## graphite (C) (No. 194), V$_{\mathrm{C}}^{0}$ (site 1 of 2), 48 atoms per supercell, pure elements as reference
rVV10 results
formation energy: 7.87 eV

## ZrHfO4 (I-4m2), neutral Hf vacancy, 30-atom cell, from the pure elements
DFT-LDA results
remark: doubtful: it includes the strain energy of another functional's geometry
formation energy: 19.02 eV